Within r2SCAN, cerium(IV) oxide (space group Fm-3m) (fluorite structure, uniaxial tension along [110], all other stress components relaxed) (remark: past the first instability in r2SCAN) is found to have a shortest Ce–O bond length at peak stress among bonds present in the unstrained crystal of 2.21 Å, a maximum Ce–O bond length at peak stress (bonds as defined in the unstrained crystal) of 2.80 Å, a shortest O–O bond length at peak stress among bonds present in the unstrained crystal of 2.67 Å and a maximum O-O distance at maximum stress among pairs that are neighbors at zero strain of 3.02 Å.